Computed values

Task: estimate the rev-vdW-DF2 result for CH2CH2I adsorbed on Ir(111) precovered with 1.9 (Cp) per nm² (1.61 nm² cell) (remark: the layer has a lower arrangement that the search missed).
Answer: shortest adsorbate-to-substrate C–Ir bond distance 2.13 angstrom, shortest adsorbate-to-substrate I–Ir bond distance 2.66 angstrom, longest intra-adsorbate C-H bond length 1.11 angstrom, C–C bond length in the adsorbate 1.50 angstrom and carbon–iodine bond length in the adsorbate 2.22 angstrom